{"formula": "methylated a-SiO₂ slab modeling SiOCH, bearing 2.8 Si-CH₃ groups and 1.4 OH groups per nm²", "case": "reaction O-H* + PCl3 → O-PCl2* + HCl, 1.45 nm² cell, gas at 10 Pa", "xc": "transition-state theory on HSE06-D3(BJ)//r²SCAN+rVV10", "remark": "r2SCAN+rVV10 missed its lab check on sticking probabilities; one patch of a glass that a learned potential made; the slab may have a lower form", "log10 of the net turnover frequency in s⁻¹ at 150 °C, neglecting competing reactions": -12.1, "log10 of the net turnover frequency in s⁻¹ at 250 °C, neglecting competing reactions": -9.9, "log10 of the net turnover frequency in s⁻¹ at 350 °C, neglecting competing reactions": -8.4, "log10 of the net turnover frequency in s⁻¹ at 450 °C, neglecting competing reactions": -7.2}
{"formula": "amorphous Si3N4 with 4.3 NH2 and 4.3 NH per nm²", "case": "reaction Ru(cymene)(chd) → Ru(cymene)* + chd (Ru(cymene)(chd) = (1,3-cyclohexadiene)(p-cymene)ruthenium), 1.16 nm² cell, gas at 10 Pa", "xc": "transition-state theory on optB88-vdW//r²SCAN+rVV10", "remark": "r2SCAN+rVV10 missed its lab check on sticking probabilities; a lower path may exist; its edge-sharing tetrahedra may be unusually reactive; one patch of a glass that a learned potential made; the slab has a lower form; with estimated vibrations", "log10 of the net turnover frequency in s⁻¹ at 150 °C, neglecting competing reactions": -24.6, "log10 of the net turnover frequency in s⁻¹ at 250 °C, neglecting competing reactions": -19.9, "log10 of the net turnover frequency in s⁻¹ at 350 °C, neglecting competing reactions": -16.7, "log10 of the net turnover frequency in s⁻¹ at 450 °C, neglecting competing reactions": -14.4}